{"formula": "the gas-phase insertion SiH(N(CH3)2)3 + SiCl2 → CH3N(CH3)Si(N(CH3)2)(SiHCl2)N(CH3)CH3", "xc": "PBE0-D3(BJ)//ωB97X-D3(BJ)", "remark": "the same calculation in ωB97M-V missed its lab check on activation energies", "activation enthalpy at 298 K (from separated reactants, singlet path) [kJ/mol]": 8.5}
{"formula": "the gas-phase addition MoO2Br2 + HF → MoO(OH)Br2F", "xc": "ωB97M-V//ωB97X-D3(BJ)", "remark": "not checked against measurements", "activation enthalpy at 298 K (from separated reactants, singlet path) [kJ/mol]": 56.7}
{"formula": "the gas-phase ligand exchange Ru(C2H5)Cp(CO)2 + GeH4 → RuHCp(CO)2 + GeH3CH2CH3", "xc": "PBE0-D3(BJ)//ωB97X-D3(BJ)", "remark": "not checked against measurements; part of the path wasn't followed, so the barrier may be higher", "activation enthalpy at 298 K (from separated reactants, singlet path) [kJ/mol]": 179.0}
{"formula": "the gas-phase protolysis Cu(dmap)2 + N2H4 → Cu(NH2NH)(dmap) + Hdmap", "case": "Hdmap: 1-dimethylamino-2-propanol, dmap: 1-dimethylamino-2-propoxide", "xc": "ωB97M-V//ωB97X-D3(BJ)", "remark": "this method missed its lab check on activation energies; the saddle lies below the separated products", "activation enthalpy at 298 K (from separated reactants, doublet path) [kJ/mol]": 26.9}
{"formula": "gas-phase formation of In(NH2)3 and CH4 from In(CH3)(NH2)2 and NH3 by protonolysis", "xc": "CCSD(T)//ωB97X-D3(BJ)", "remark": "the same calculation in ωB97M-V missed its lab check on activation energies; its basis overbinds saddles with such heavy atoms, so the barrier is probably too low", "activation enthalpy at 298 K (from separated reactants, singlet path) [kJ/mol]": 100.9}
{"formula": "gas-phase formation of W(CH3CH2O)Cl4 and HCl from WCl5 and CH3CH2OH by protonolysis", "xc": "r2SCAN-D4//ωB97X-D3(BJ)", "remark": "the same calculation in ωB97M-V missed its lab check on activation energies; strong spin-orbit coupling is left out", "activation enthalpy at 298 K (from separated reactants, doublet path) [kJ/mol]": -27.0}
{"formula": "gas-phase silylation Ti(CH3)2Cp2 + SiH4 → Ti(SiH3)(CH3)Cp2 + CH4", "xc": "PBE0-D3(BJ)//ωB97X-D3(BJ)", "remark": "not checked against measurements", "activation enthalpy at 298 K (from separated reactants, singlet path) [kJ/mol]": 93.8}
{"formula": "ReCl5 + SiH4 → Re(SiH3)Cl4 + HCl (silylation, gas phase)", "xc": "PBE0-D3(BJ)//ωB97X-D3(BJ)", "remark": "not checked against measurements; strong spin-orbit coupling is left out", "activation enthalpy at 298 K (from separated reactants, triplet path) [kJ/mol]": 79.7}